Computed values

## reaction Cu(Me-amd)* → Cu(CH3NC(CH3)NCH2)* + H* on Al-terminated θ-CuAl2(001) precovered with 16.4 H per nm², 1.46 nm² cell, Me-amd: N,N'-dimethylacetamidinate
r2SCAN+rVV10//rev-vdW-DF2 results
remark: the same calculation in rev-vdW-DF2 missed its lab check on clean surfaces' barriers; the barrier may be too high, as the path starts above the reactants' lowest state; the surface itself rearranges; the layer rearranges into a higher form than its reference, and a lower one may exist; the search may have missed a lower arrangement of the layer; may include a further rebuilding of the surface
transition-state energy relative to the gas-phase reactant: -3.48 eV
change in apparent activation energy relative to the clean surface, both measured from the gas phase: 0.79 eV

## the reaction HCHO* → HCO* + H* on Ru(0001) precovered with 1.3 dmpd per nm², 1.59 nm² cell, dmpd: 2,4-dimethylpentadienyl
RPBE//rev-vdW-DF2 results
remark: any barrier to entering the layer is left out
transition-state energy relative to the gas-phase reactant: -0.35 eV

## reaction Co(acac)2* → Co(CH3C(O)CHC(CH2)O)(acac)* + H* on Co/Si-terminated CoSi(100) precovered with 6.4 Cl per nm², 1.56 nm² cell, acac: acetylacetonate
rev-vdW-DF2 results
remark: this method missed its lab check on clean surfaces' barriers; any barrier to entering the layer is left out
transition-state energy relative to the gas-phase reactant: 0.20 eV

## surface reaction Rh(acac)3(ads) → Rh(acac)2(ads) + acac(ads) on Rh(111) at an initial Al coverage of 11.4 nm⁻², 1.57 nm² cell, acac: acetylacetonate
r2SCAN+rVV10//rev-vdW-DF2 results
remark: the same calculation in rev-vdW-DF2 missed its lab check on clean surfaces' barriers; the layer has a lower arrangement that the search missed; the barrier may be far too high, as the path may not begin at the reactant's lowest pose; the search may have missed a lower arrangement of the layer; the path may rise further; only an estimate, as no saddle converged; the slab's lower magnetic state isn't used; further bonds break past the saddle
transition-state energy relative to the gas-phase reactant: -0.47 eV

## Ir(CH<sub>2</sub>CHCH<sub>2</sub>)<sub>3</sub>* dissociation into Ir(CH<sub>2</sub>CHCH<sub>2</sub>)<sub>2</sub>* and CH<sub>2</sub>CHCH<sub>2</sub>* on Ir(211) with 7.7 preadsorbed CO per nm², 1.82 nm² cell
r2SCAN+rVV10//rev-vdW-DF2 results
remark: the same calculation in rev-vdW-DF2 missed its lab check on clean surfaces' barriers; any barrier to entering the layer is left out
transition-state energy relative to the gas-phase reactant: -2.80 eV

## dissociation of adsorbed CH<sub>3</sub>CH(CH<sub>3</sub>)OH into adsorbed CH<sub>3</sub>CH(CH<sub>3</sub>)O and H on PF<sub>3</sub>-precovered Mo(110) (3.6 PF<sub>3</sub> per nm²), 1.12 nm² cell
optB88-vdW//rev-vdW-DF2 results
remark: the same calculation in rev-vdW-DF2 missed its lab check on clean surfaces' barriers; any barrier to entering the layer is left out
transition-state energy relative to the gas-phase reactant: -1.04 eV

## WOCl<sub>4</sub>* → WOCl<sub>3</sub>* + Cl* step on Si-terminated t-WSi<sub>2</sub>(112) at a N(CH<sub>3</sub>)<sub>2</sub> precoverage of 3.2 nm⁻², 1.24 nm² cell
r2SCAN+rVV10//rev-vdW-DF2 results
remark: the same calculation in rev-vdW-DF2 missed its lab check on clean surfaces' barriers; the layer rearranges into a higher form than its reference, and a lower one may exist; any barrier to entering the layer is left out
transition-state energy relative to the gas-phase reactant: -1.42 eV

## Si<sub>2</sub>Cl<sub>6</sub>* dissociation into SiCl<sub>2</sub>SiCl<sub>3</sub>* and Cl* on Si-terminated TaSi<sub>2</sub>(10-12) with 5.2 preadsorbed I atoms per nm², 1.53 nm² cell
RPBE//rev-vdW-DF2 results
remark: the saddle has no imaginary mode on a rigid slab
transition-state energy relative to the gas-phase reactant: 2.77 eV

## SiH<sub>3</sub>N(CH<sub>3</sub>)<sub>2</sub>* → N(CH<sub>3</sub>)<sub>2</sub>* + SiH<sub>3</sub>* on Si-terminated NiSi<sub>2</sub>(111) with 5.2 CH<sub>2</sub>CHCH<sub>2</sub> nm⁻² preadsorbed, 1.15 nm² cell
RPBE//rev-vdW-DF2 results
remark: the layer has a lower arrangement that the search missed; the barrier may be too high, as the path starts above the reactants' lowest state; the surface itself rearranges; the search may have missed a lower arrangement of the layer; the path may rise further; only an estimate, as no saddle converged
transition-state energy relative to the gas-phase reactant: 3.79 eV

## reaction NiCp(NO)* → Ni(NO)* + (Cp)* on Ni/Si-terminated NiSi(111) precovered with 2.6 N(CH3)2 per nm², 1.16 nm² cell
r2SCAN+rVV10//rev-vdW-DF2 results
remark: the same calculation in rev-vdW-DF2 missed its lab check on clean surfaces' barriers; the layer rearranges into a higher form than its reference, and a lower one may exist; the path may rise further; only an estimate, as no saddle converged
transition-state energy relative to the gas-phase reactant: -0.83 eV

## the reaction Pt(CH3)3(Cp)* → Pt(CH3)2(Cp)* + CH3* on Si-terminated PtSi(011) (axes b < a < c) precovered with 2.5 H per nm², 1.58 nm² cell
optB88-vdW//rev-vdW-DF2 results
remark: the same calculation in rev-vdW-DF2 missed its lab check on clean surfaces' barriers; any barrier to entering the layer is left out; only an estimate, as no saddle converged
transition-state energy relative to the gas-phase reactant: -0.45 eV

## dissociation of adsorbed SiH<sub>3</sub>CH<sub>3</sub> into SiH<sub>2</sub>CH<sub>3</sub>* and H* on the Ru/Si-terminated (110) surface of CsCl-type RuSi at an extra Si precoverage of 14.4 nm⁻², 0.97 nm² cell
RPBE//rev-vdW-DF2 results
transition-state energy relative to the gas-phase reactant: 1.12 eV